Calculated properties

Q: What does r²SCAN give for CdSeO4·H2O in P21/c?
A: The single-crystal elastic constant C46 is -1.6 GPa.